WSi2 [I4/mmm], free-standing 0.45 nm thick (110) film, 2 atomic layers, 300 K, current along [1-1-1]; PBEsol on rescaled r2SCAN geometries (remark: not checked against measurements); ballistic conductance per width: 5.28 G₀/nm; ballistic conductance per cross-sectional area: 0.901 ×10¹⁵ S/m²; ratio to the bulk's ballistic conductance per area: 5.37; ratio to the bulk's conductivity (at the same constant relaxation time): 3.12
nickel disilicide (NiSi$_{2}$) [Fm-3m, #225], isolated 0.38 nm thick (110) slab, thickness 2 ML, temperature 300 K, current direction [001]; r2SCAN meta-GGA (remark: not checked against measurements); ballistic conductance per width (Fermi level shifted by -0.2 eV): 2.48 G₀/nm; ballistic conductance per width (Fermi level shifted by -0.1 eV): 2.58 G₀/nm; ballistic conductance per width (Fermi level shifted by +0.1 eV): 3.92 G₀/nm; ballistic conductance per width (Fermi level shifted by +0.2 eV): 4.48 G₀/nm
IrAl [Pm-3m, #221], isolated 3.14 nm thick (100) slab, 21 atomic layers thick, Al-terminated top and bottom, current in the [011] direction at 300 K; r2SCAN meta-GGA (remark: not checked against measurements; magnetic here, unlike the bulk, perhaps spuriously); ballistic conductance per width: 12.8 G₀/nm; ballistic conductance per cross-sectional area: 0.314 ×10¹⁵ S/m²; ratio to the bulk's ballistic conductance per area: 1.03; ratio to the bulk's conductivity (at the same constant relaxation time): 0.940; share of the ballistic conductance in the majority spin channel: 61 %
PtAl [P2$_{1}$3, #198], isolated 1.46 nm thick (100) slab, 12 atomic planes, Al/Pt-terminated top and bottom, each cut 0.92 Å above the next Al/Pt plane, 300 K, J ∥ lower-σ in-plane <100> axis; RPBE on rescaled r2SCAN geometries (remark: not checked against measurements); ballistic conductance per width (Fermi level shifted by -0.2 eV): 4.88 G₀/nm; ballistic conductance per width (Fermi level shifted by -0.1 eV): 5.27 G₀/nm; ballistic conductance per width (Fermi level shifted by +0.1 eV): 5.26 G₀/nm; ballistic conductance per width (Fermi level shifted by +0.2 eV): 6.16 G₀/nm
molybdenum disilicide (MoSi$_{2}$) [I4/mmm, #139], isolated 1.81 nm thick (110) slab, 8 atomic planes, ordered array of 5.6 F adatoms per nm² on the upper surface, at 300 K, current flow in the [1-10] direction; RPBE on rescaled r2SCAN geometries (remark: not checked against measurements); ballistic conductance per width: 5.79 G₀/nm; ballistic conductance per cross-sectional area: 0.245 ×10¹⁵ S/m²; ratio to the bulk's ballistic conductance per area: 2.12; ratio to the bulk's conductivity (at the same constant relaxation time): 1.32; ratio to the clean film's ballistic conductance (along the same crystal direction): 0.852
tantalum mononitride (TaN) [P-6m2, #187], isolated 0.72 nm thick (0001) slab, 5 atomic planes, Ta termination on each side, ordered O adsorption on the top surface at 6.7 atoms nm⁻², [11-20] transport at 300 K; PBEsol on rescaled r2SCAN geometries (remark: not checked against measurements; a slightly lower magnetic state may exist); ballistic conductance per width: 7.69 G₀/nm; ballistic conductance per cross-sectional area: 0.830 ×10¹⁵ S/m²; ratio to the bulk's ballistic conductance per area: 17.9; ratio to the bulk's conductivity (at the same constant relaxation time): 17.0
iridium (Ir) [Fm-3m, #225], isolated 1.09 nm thick (110) slab, 8 atomic planes, ordered array of 9.5 O adatoms per nm² on the upper surface, at 300 K, current flow in the [1-10] direction; r2SCAN meta-GGA (remark: not checked against measurements); ballistic conductance per width: 19.7 G₀/nm; ballistic conductance per cross-sectional area: 1.40 ×10¹⁵ S/m²; ratio to the bulk's ballistic conductance per area: 0.697; ratio to the bulk's conductivity (at the same constant relaxation time): 0.418
Ta [Im-3m], free-standing 1.16 nm thick (100) film, 7 atomic layers, 300 K, current along [011]; PBEsol on rescaled r2SCAN geometries (remark: not checked against measurements); ballistic conductance per width (Fermi level shifted by -0.2 eV): 17.8 G₀/nm; ballistic conductance per width (Fermi level shifted by -0.1 eV): 16.8 G₀/nm; ballistic conductance per width (Fermi level shifted by +0.1 eV): 14.5 G₀/nm; ballistic conductance per width (Fermi level shifted by +0.2 eV): 12.2 G₀/nm